Computed values

At the DD-RSH-CAM level, Y replacing C (YC) in Si2CN4 (silicon carbodiimide nitride) (Aea2) shows a nearest-neighbour Y–N distance, charge state +3 of 2.21 Å, an off-center displacement of Y (charge state +3) of 2.16 Å, a nearest-neighbour Y–N distance, charge state +1 of 2.12 Å, an off-center displacement of Y (charge state +1) of 1.86 Å, a nearest-neighbour Y–N distance, charge state 0 of 1.95 Å and an off-center displacement of Y (charge state 0) of 1.71 Å.